Calculated properties

monoclinic NaSn2Se3(1 3 1) (space group C2/m) | r2SCAN+rVV10 | WF: 4.59 eV
tetragonal LiRhGe4(1 1 4) (space group I4/mcm) | r2SCAN+rVV10 | WF: 4.21 eV